formula; symmetry; case; functional; remark; result
In-Ga-O in the amorphous phase (In:Ga at. ratio 2:1); -; "In atom (bonded to 6 O; 3.90 Å from the defect) at an O vacancy (charge 0; the missing O was bonded to 1 In and 2 Ga; nearest metals Ga at 1.5 Å, In at 2.1 Å, Ga at 2.1 Å, In at 3.0 Å and In at 3.5 Å)"; r2SCAN; "not checked against measurements; a learned potential made the glass; with the core hole its sign may differ"; "In 1s binding energy shift in the initial-state approximation, relative to the In mean in the pristine film -0.11 eV; initial-state In 1s core-level binding energy shift relative to the same atom in the defect-free structure 0.04 eV"
transition state of the gas-phase protolysis MoO2I2 + CH3CH(CH3)OH → MoO2(CH3CH(CH3)O)I + HI; -; singlet path; ωB97X-D3(BJ); -; "r(H–I) for the bond being formed 1.77 Å; Mayer bond order of the developing hydrogen–iodine bond 0.69"
bixbyite diindium trioxide; -; vacancy–nitrogen defect pair (V_O–N_O), net spin 1 μB at charge +2 and 0 μB at charge +1, in a metastable form at charge +1; HISS + one-dimensional multiphonon theory with HSE06 coupling; "one charge is never the lowest (negative U); the host also self-traps holes; the repulsion is overstated; depends on where the coupling is taken; such values missed their lab check badly, and real capture can be far faster"; hole capture cross section by direct multiphonon emission at 300 K for the defect in charge state +1 1.6e-21 cm²
Ga-Zn-O in the amorphous phase (Ga:Zn at. ratio 1:5); -; "O atom (neighbours Ga at 1.86 Å (which has 4 O), Zn at 1.99 Å (4 O), Zn at 1.99 Å (2 O), Zn at 2.14 Å (5 O); 3.02 Å from the defect) at an O vacancy holding one H (charge 0; as H on metal; the missing O was bonded to 2 Ga and 1 Zn; nearest metals Ga at 1.7 Å, Zn at 2.0 Å, Ga at 2.9 Å, Zn at 3.0 Å and Zn at 3.3 Å)"; r2SCAN; "a learned potential made the glass; it may ionize in a larger cell; this form is never the stable one in HSE06"; "spin-up minus spin-down s-electron count in the atomic PAW sphere 0.007 electrons; p spin population ρp inside the atom's PAW sphere 0.030 electrons"
cubic carbon; No. 227; oxygen–magnesium defect pair (O_C–Mg_C), charge +2, spin 1, about C3v symmetry, nucleus: C with 3 C at 1.48 to 1.49 Å and 1 Mg at 1.87 Å, with the most spin, mean of 3 alike; r2SCAN on HSE06 geometries; in a test radical the isotropic part was over 25% off the all-electron value; "¹³C Fermi contact term a 36.2 MHz; ¹³C anisotropic hyperfine parameter b (A∥ = a + 2b) 24.0 MHz"
(OH + H)/Si₀.₅Ge₀.₅(100) (Si–OH and Ge–H on each dimer, alternate sides of the row); -; "surface Si atom (bonded to O and 2 Ge, and to 2 O of the adsorbate; 0.8 Å below the adsorbate-free surface's top heavy atom) beside intact adsorbed RuO4, coverage 0.82 per nm²"; r2SCAN on r2SCAN+rVV10 geometries; "one random arrangement of the alloy; at best metastable, as a reacted form is lower; a bond of the surface opens"; "ground-state QTAIM charge of Si 2.17 e; Si Bader charge (core-hole state, incl. hole charge) 1.73 e"
(101)-oriented α-cristobalite SiO₂ with a single-silanol surface concentration of 4.9 × 10¹⁴ cm⁻²; -; "surface O atom (bonded to Si, and to B of the adsorbate; 0.3 Å below the adsorbate-free surface's top heavy atom) beside the adsorbed product of the step O-H* + B(OEt)3 → O-B(OEt)2* + EtOH, coverage 0.61 per nm²"; HSE06 ΔSCF on r2SCAN+rVV10 geometries; "its lab check passed, but had no case like this; the product may have lower forms"; "O 1s core ionization energy (relative to the vacuum level of the surface with no adsorbate, calibrated using one experimental peak) 538.01 eV; O 1s chemical shift referenced to the substrate's own O 1s line 0.06 eV"
aqueous conversion of [Sc(C2H7O7P2)(H2O)6]²⁺ (square antiprismatic, singlet, ligand bound by 2 phosphoryl O, protonated at alcohol O and phosphoryl O ×3) to [Sc(C2H7O7P2)(H2O)5]²⁺ (capped trigonal prismatic, singlet, ligand bound by 2 phosphoryl O, protonated at alcohol O and phosphoryl O ×3); -; "balanced by liquid water; ligand, in any protonation state: 1-hydroxyethane-1,1-diphosphonate"; PBE0-D3(BJ)/SMD//B3LYP-D4 with no outer waters; not checked against measurements; ΔG°(25 °C) -10.8 kJ mol⁻¹
polar orthorhombic HfO₂ doped with 6.25% La (cation-site basis) with both compensating (1.56%) and uncompensated (1.56%) vacancies on the O sites; -; stress-free, one quasi-random Hf30La2O62 cell, uniform polarization reversal with the polar and spacer layers swapping roles; r2SCAN+rVV10; an electronic state is unsure; "V‡ per cation site 33.90 Å³; calculated band-gap energy (at the transition state) 1.11 eV"
hexagonal aluminium nitride; No. 186; lattice Al atom given an initial recoil energy, wurtzite structure, bonded to 4 N, 192-atom cell at 0 K, kicked about 3° off [10-10], 59° from pointing at a bonded neighbour, on a line that passes 0.5 Å from the N atom 3.6 Å ahead, one trajectory after a recoil of 97.2 eV; HSE06 on r2SCAN geometries; not checked against measurements; E_stored (relaxed defect configuration) 11.37 eV
the reaction CH3CH2OH* + F* → CH3CH2O* + HF* on Ru(0001) precovered with 11.8 F per nm²; -; 1.02 nm² cell; harmonic transition-state theory on rev-vdW-DF2; "this method missed its lab check on clean surfaces' barriers; an adsorbed state may be short-lived"; base-10 logarithm of the per-site reverse rate constant in s⁻¹ at 300 °C and unit coverages 1.8
Ni(PF₃)₄(g) + (1/2) [AlCl₃]2(g) + (3/2) H₂(g) ⟶ NiAl(s) + 4 PF₃(g) + 3 HCl(g); -; -; optB88-vdW//rev-vdW-DF2; this method missed its lab check, putting depositions too far uphill; "Gibbs free energy of reaction at 300 °C and 1 bar partial pressure of each gas 0.59 eV; Gibbs free energy of reaction at 400 °C and 1 bar partial pressure of each gas -0.03 eV"
α-aluminum(III) oxide; No. 167; silicon–germanium defect pair (Si_Al–Ge_Al), in its lowest form at each charge; HSE06; not checked against measurements; "formation energy change ΔE_form at the VBM for defect charge -2 and a -1.5% hydrostatic change in cell volume 577 meV; formation energy change ΔE_form at the VBM for defect charge -2 and a +1.5% hydrostatic change in cell volume -576 meV; E_form(ε_biax = -2%) − E_form(ε_biax = 0), (001) plane, q = -2, EF = EV 1202 meV; E_form(ε_biax = +2%) − E_form(ε_biax = 0), (001) plane, q = -2, EF = EV -1656 meV; change in defect formation energy at -1% strain under uniaxial stress along [100] for charge state -2, most favorable orientation, Fermi level at the VBM 206 meV; change in defect formation energy at +1% strain under uniaxial stress along [100] for charge state -2, most favorable orientation, Fermi level at the VBM -295 meV"
amorphous In-Ga-Zn oxide (In:Ga:Zn = 5:1:6); -; In atom (bonded to 6 O at 2.11 to 2.34 Å), defect-free, quenched sample 6; r2SCAN; "such values missed their lab check, which had only other elements; a learned potential made the glass"; "QCC C_Q for In-115 -118 MHz; ηQ 0.69"
unfunctionalized TiN(100); -; ordered monolayer of C6H6O (R-OH → RO* + ½ H2, R = phenyl); optB88-vdW on rev-vdW-DF2 geometries; "this kind of calculation missed its lab check; at one density or more, a ring has leant over, and binds through its carbons"; coverage Γ of lowest E per molecule (tested at 3.2, 3.74 and 4.48) 3.20 molecules/nm²
gaseous W(CO)(PH3); -; name: carbonyl(phosphine)tungsten; binary-encounter-Bethe (BEB) theory on G0W0 levels//ωB97X-D3(BJ); not checked against measurements; "maximum of the total ionization cross section σ_ion(E) for electron collisions 17.2 Å²; electron energy E_max at peak ionization cross section 62 eV"
gaseous dichlorosilane (SiH2Cl2); -; "Cl atom (bonded to Si; one of 2 alike), isolated molecule"; all-electron r2SCAN ΔSCF on r2SCAN+rVV10 geometries; -; chemical shift ΔEb of the chlorine 2p3/2 binding energy relative to chlorine bonded to hydrogen in HCl vapour -0.92 eV
β-Si₃N₄(0001) slab terminated by 6.0 NH₂ and 6.0 NH per square nanometer of surface; -; "C atom (in a molecule with no bond to the surface; bonded to 3 H and C; one of 6 alike) of intact adsorbed 2,2,6,6-tetramethyl-3,5-heptanedione (enol), coverage 0.67 per nm²"; r2SCAN+rVV10; -; "carbon–hydrogen bond length 1.09 Å; internuclear distance of the carbon-carbon bond 1.53 Å; Δz above the uppermost heavy atom of the adsorbate-free surface 2.5 Å"
gaseous 4-ClC6H4NH2; -; name: 4-chloroaniline; G0W0@ωB97X-D3(BJ)//ωB97X-D3(BJ); -; "binding energy of occupied level 1, counted from the highest, with levels of like energy grouped 8.0 eV; binding energy of occupied level 2, counted from the highest, with levels of like energy grouped 9.5 eV; binding energy of occupied level 3, counted from the highest, with levels of like energy grouped 10.8 eV; binding energy of occupied level 4, counted from the highest, with levels of like energy grouped 11.3 eV; binding energy of occupied level 5, counted from the highest, with levels of like energy grouped 12.6 eV; binding energy of occupied level 6, counted from the highest, with levels of like energy grouped 12.6 eV"
amorphous SiBCN with 8 at.% H (Si₂₈B₂₄N₅₄C₈H₁₀ model); -; reaction B-N + CH3OH → B-OCH3 + H-N of one molecule with one B-N bond, at one 1.46 Å bond picked for a low transition state, with the attacked B bonded to 2 N and 1 C, and the leaving N to 1 B and 2 Si at angles of 109° and 114° to the bond; PBE0-D3(BJ) on r2SCAN+rVV10 geometries; "the glass is a bond-switching model; this glass's gap and easiest reactions may be those of defects; the attacked bond doesn't fully break"; "calculated band gap Eg at Γ for the transition structure 4.48 eV; calculated Eg (supercell, Γ, product state) 4.46 eV"
intermediate for Ta-O bond breaking in aqueous NH₃ etching of Ta₂O₅ (cluster model TaO(OH)₂-OTaO(OH)₂); -; "3 further explicit waters, etchant at 1 mol/L, a path on which the metal first binds the new group; at this point: with the bond whole and a new group other than water on the metal"; B3LYP-D4/C-PCM; -; r(Ta–O_leaving) 2.093 Å
the second intermediate in the aqueous cleavage of the Si-Si bond of Si(OH)3-Si(SiH3)2GeH3 (a cluster model of SiGe) by HF; -; "3 further explicit waters, etchant at 1 mol/L, associative path; at this point: with the bond broken and a new group on the center"; ωB97M-V/SMD//B3LYP-D4; -; "intrinsic atomic orbital partial charge on the central silicon atom 2.00 e; IAO charge q(Si) of the leaving atom -0.50 e; Si-F WBO (newly formed bond) 0.62"
wurtzite Al₀.₆₇Sc₀.₃₃N with substitutional Hf (4.17% of cations) and substitutional C (4.17% of anions); -; stress-free, one quasi-random Al30Sc16Hf2C2N46 cell, lowest unconstrained path found for polarization reversal in 48 formula units; r2SCAN+rVV10; not checked against measurements; barrier height for polarization switching 59.3 meV per formula unit
Ga-Zn-O in the amorphous phase (Ga:Zn at. ratio 1:2); -; Zn atom (bonded to 4 O at 1.93 to 2.05 Å), defect-free, quenched sample 3; HSE06 on r2SCAN geometries; "such values missed their lab check; a learned potential made the glass"; C_Q(⁶⁷Zn) 40.3 MHz
antiferrodistortive strontium titanium trioxide; -; silver incorporated on the titanium sublattice, charge 0, spin 1/2, about C1 symmetry, nucleus: Ti with 6 O at 1.87 to 2.05 Å, 3.96 Å from the atom with the most spin, mean of 2 alike; r2SCAN on HSE06 geometries; "hardly checked against measurements for such a metal; this charge is never the stable one; some of the distortion may be the host's own; in a test radical the isotropic part was over 25% off the all-electron value"; "⁴⁷Ti Fermi contact term a_iso -13.4 MHz; dipolar hyperfine constant T for ⁴⁷Ti (A∥ = a_iso + 2T) -2.55 MHz"
reactant complex of the gas-phase protolysis TaH3Cp2 + HCl → TaH2Cp2Cl + H2; -; singlet; ωB97M-V//ωB97X-D3(BJ); not checked against measurements; enthalpy change from the free reactants at 298 K -28.1 kJ mol⁻¹
outward migration of atomic fluorine at the silicon-terminated (011) surface of IrSi; -; axes b < a < c, the most weakly bound atom of an adsorbed layer of 5.1 F atoms/nm² (4 per cell), with the others left on the surface, from its most stable site up to 2.15 Å deep to that on the surface; r2SCAN+rVV10 on rescaled rev-vdW-DF2 geometries; "not checked against measurements; a host atom moved far off its site; a lower route may have been missed"; overall activation barrier Ea (not ZPE-corrected) 1.85 eV
otherwise hydrogen-terminated Si(110) surface; -; band of the bend of SiH bonded to three Si (4 modes per cell) beside the reacting site before the step AsH3(g) → AsH2* + H* (at two bonded surface atoms (bare Si and bare Si)), 1.3 nm² cell; r2SCAN+rVV10; -; "intensity-weighted mean harmonic frequency 626 cm-1; harmonic band position after H → D exchange 468 cm-1"
polar orthorhombic (Pca21) HfO2 with Be on 3.12% of the cation sites and compensating vacancies on 1.56% of the O sites; -; (001) film at -2% biaxial strain, one quasi-random Hf31BeO63 cell, uniform polarization reversal with the polar and spacer layers swapping roles; LDA; not checked against measurements; "barrier height for polarization switching 51.6 meV per formula unit; total energy change on polarization reversal with the dopant configuration frozen -11.9 meV per formula unit; spontaneous polarization Ps (half the switched charge along c) 55.1 μC/cm2"
In-Ga-Zn oxide (amorphous, 5:1:3 metal atomic ratio); -; "O atom (bonded to 1 In and 3 Zn; 3.72 Å from the defect) at interstitial H (charge +1; as a hydroxyl; nearest metals Zn at 2.4 Å, Ga at 2.4 Å, In at 2.4 Å, In at 2.5 Å and Zn at 2.6 Å)"; HSE06 on r2SCAN geometries; "such values missed their lab check; a learned potential made the glass"; ¹⁷O quadrupole coupling C_Q (eQV_zz/h) 2.47 MHz
GaN in the flat-layer P6_3/mmc-type hexagonal structure (planarity imposed), with Li on 8.33% and Ti on 16.7% of cation sites; -; stress-free, one quasi-random Ga36Ti8Li4N48 cell; r2SCAN+rVV10; not checked against measurements; "a lattice parameter 3.349 Å; cell parameter c 4.528 Å"
amorphous In-Ga-Zn oxide (In:Ga:Zn = 2:1:2); -; "O atom (bonded to 1 In, 2 Ga and 1 Zn; to 1 In, 1 Ga and 1 Zn without the defect; 3.19 Å from the defect) at an O vacancy with one H 2.9 Å away (charge -1; as H on metal; the missing O was bonded to 2 Ga and 1 Zn; the metals nearest to the vacant site are In at 2.1 Å, In at 2.1 Å, Zn at 2.2 Å, Zn at 3.3 Å and Ga at 3.4 Å)"; LAK on r2SCAN geometries; "such values missed their lab check; a learned potential made the glass; it may ionize in a larger cell; metals trap two of the electrons, and in HSE06 such forms are almost never as stable as charge +1; includes a lasting rearrangement of the glass"; ¹⁷O quadrupole coupling C_Q (eQV_zz/h) 4.70 MHz